Simulation summary

GaB<sub>2</sub>N<sub>2</sub>As (Cm), (010) surface plane, 4.5 Å slab | DFT (LDA) | surface energy 1.0 J/m²
Sc<sub>3</sub>In<sub>2</sub>GaN<sub>6</sub> (C2/m), (100) surface plane, 9.7 Å slab | SevenNet-l3i5 (machine-learned potential) | surface energy 1.5 J/m²
ThS (thorium monosulfide) (Fm-3m), (110) surface plane, 6.0 Å slab | r2SCAN+SOC (remark: doubtful: it includes the strain energy of another functional's geometry) | surface energy 1.3 J/m²
Cu<sub>2</sub>O (copper(I) oxide) (Pn-3m), (111) surface plane, 7.3 Å slab | DFT-PBE (remark: doubtful: it includes the strain energy of another functional's geometry) | surface energy 0.7 J/m²
TaMoN<sub>2</sub> (P-3m1), (10-10) surface plane, 5.0 Å slab | DFT-PBEsol | surface energy 2.2 J/m²
B20 rhodium germanide (P2<sub>1</sub>3), (001) surface plane, 7.3 Å slab | DFT-PBE (remark: doubtful: it includes the strain energy of another functional's geometry) | surface energy 1.0 J/m²
HfVO<sub>4</sub> (P2<sub>1</sub>/c), (001) surface plane, 15.3 Å slab | DFT-PBEsol | surface energy 1.1 J/m²
PtNiGeSi (Pmn2<sub>1</sub>), (100) surface plane, 7.1 Å slab | DFT (LDA) (remark: doubtful: it includes the strain energy of another functional's geometry) | surface energy 1.9 J/m²
bcc tungsten, (110) surface plane, 11.3 Å slab | DFT (LDA) (remark: doubtful: it includes the strain energy of another functional's geometry) | surface energy 3.7 J/m² [lab value: W (bcc, Im-3m): mean surface energy 2.8 J/m²]
InGaO3 (R-3), (0001) surface, 14.1 Å film | vdW-DF-C09 (remark: doubtful: it includes the strain energy of another functional's geometry) | surface energy 1.5 J/m²
theta-Al<sub>2</sub>Cu, (101) surface plane, 9.4 Å slab | optB88-vdW | surface energy 1.1 J/m²
NiFe (R-3m), (10-10) surface plane, 3.6 Å slab | PET-OMat-S (machine-learned potential) | surface energy 2.3 J/m²
ordered Mg<sub>0.2</sub>Zn<sub>0.8</sub>S (R3m), (11-20) surface plane, 3.9 Å slab | PET-OMat-S (machine-learned potential) | surface energy 0.3 J/m²
SiCO<sub>4</sub> (C222<sub>1</sub>), (110) surface plane, 13.3 Å slab | DFT-PBE (remark: doubtful: it includes the strain energy of another functional's geometry) | surface energy 0.3 J/m²
pyrite-type osmium disulfide, (001) surface plane, 8.4 Å slab | MACE-MPA-0 (machine-learned potential) | surface energy 1.3 J/m²
TiMoC<sub>2</sub> (R-3m), (11-20) surface plane, 7.6 Å slab | SevenNet-0 (machine-learned potential) | surface energy 2.6 J/m²
Ga2AlP3 (I-4m2), (100) surface, 5.8 Å film | PET-OMAD-S (machine-learned potential) | surface energy 1.0 J/m²
CuAl<sub>3</sub> (Pm-3m), (111) surface plane, 4.5 Å slab | EAM (force field) | surface energy 1.1 J/m²
Co<sub>2</sub>SbAsSe<sub>2</sub> (P2<sub>1</sub>), (001) surface plane, 11.6 Å slab | DFT (LDA) (remark: doubtful: it includes the strain energy of another functional's geometry) | surface energy 1.4 J/m²
CoCu4 (C2/m), (100) surface, 11.0 Å film | WC (remark: doubtful: it includes the strain energy of another functional's geometry) | surface energy 2.4 J/m²
Al<sub>4</sub>C<sub>2</sub>Si (R-3m), (11-20) surface plane, 3.6 Å slab | DFT (r2SCAN) (remark: doubtful: it includes the strain energy of another functional's geometry) | surface energy 1.2 J/m²
ordered Mg<sub>0.5</sub>Hg<sub>0.5</sub>S (P4/mmm), (110) surface plane, 10.9 Å slab | PET-OMAD-S (machine-learned potential) | surface energy 0.3 J/m²
MnP-type NiSi (Pnma), (001) surface, 8.4 Å film | DFT (LDA) (remark: doubtful: it includes the strain energy of another functional's geometry) | surface energy 2.2 J/m²
MnTiSb<sub>2</sub> (P-3m1), (11-20) surface plane, 4.0 Å slab | MACE-MPA-0 (machine-learned potential) | surface energy 0.7 J/m²
BaGa2As2 (P21/c), (010) surface, 5.1 Å film | PET-OMat-S (machine-learned potential) | surface energy 0.5 J/m²
wurtzite CuCl (P63mc), (10-10) surface, 9.9 Å film | DFT-PBEsol (remark: doubtful: it includes the strain energy of another functional's geometry) | surface energy 0.0 J/m²
Ag (Fm-3m), (111) surface, 4.8 Å film | DFT-PBEsol (remark: doubtful: it includes the strain energy of another functional's geometry) | surface energy 1.0 J/m² [lab value: Ag (Fm-3m): mean surface energy 1.14 J/m²]
zinc-blende aluminum arsenide (F-43m), (110) surface plane, 10.1 Å slab | DFT (LDA) (remark: doubtful: it includes the strain energy of another functional's geometry) | surface energy 0.9 J/m²
RuNi<sub>3</sub> (Pmmn), (100) surface plane, 8.2 Å slab | DFT-PBEsol | surface energy 2.3 J/m²
RbAu<sub>4</sub>In<sub>2</sub> (I4/mcm), (101) surface plane, 6.0 Å slab | r2SCAN+SOC (remark: doubtful: it includes the strain energy of another functional's geometry) | surface energy 0.6 J/m²
ordered HgS<sub>0.6</sub>Te<sub>0.4</sub> (R3m), (11-20) surface plane, 4.4 Å slab | DFT-PBE | surface energy 0.0 J/m²
CaFe2P2 (I4/mmm), (100) surface, 7.6 Å film | DFT-PBEsol | surface energy 2.1 J/m²